Calculated properties

| formula | case | theory | remark | quadrupole coupling C_Q of ¹¹⁵In [MHz] |
|---|---|---|---|---|
| non-crystalline In-Zn oxide of metal composition In:Zn = 5:1 | In atom (bonded to 6 O; to 5 O without the defect; 2.77 Å from the defect) at interstitial H (charge -1; as a hydroxyl; nearest metals In at 2.5 Å, In at 2.6 Å, In at 2.6 Å, In at 2.8 Å and In at 2.9 Å) | HSE06 on r2SCAN geometries | such values missed their lab check, which had only other elements; a learned potential made the glass; it may ionize in a larger cell; metals trap two of the electrons, and in HSE06 such forms are almost never as stable as charge +1; the sign means little, as η is near 1 | 356 |
| non-crystalline In-Zn oxide of metal composition In:Zn = 2:1 | In atom (bonded to 5 O and 1 H; to 5 O without the defect; 2.04 Å from the defect) at an O vacancy holding one H (charge +1; as H on metal; the missing O was bonded to 3 In and 1 Zn; nearest metals Zn at 2.0 Å, In at 2.1 Å, In at 2.2 Å, In at 2.8 Å and In at 3.5 Å) | HSE06 on r2SCAN geometries | such values missed their lab check, which had only other elements; a learned potential made the glass | 163 |
| amorphous In-Ga-Zn oxide (In:Ga:Zn = 2:1:3) | In atom (bonded to 6 O at 2.07 to 2.49 Å), defect-free, quenched sample 6 | LAK on r2SCAN geometries | such values missed their lab check, which had only other elements; a learned potential made the glass | -214 |
| non-crystalline In-Ga oxide of metal composition In:Ga = 3:1 | In atom (bonded to 6 O; 3.48 Å from the defect) at an O vacancy holding one H (charge +1; as H on metal; the missing O was bonded to 3 In and 1 Ga; nearest metals In at 2.0 Å, In at 2.1 Å, Ga at 2.1 Å, In at 2.7 Å and Ga at 3.7 Å) | LAK on r2SCAN geometries | such values missed their lab check, which had only other elements; a learned potential made the glass | -149 |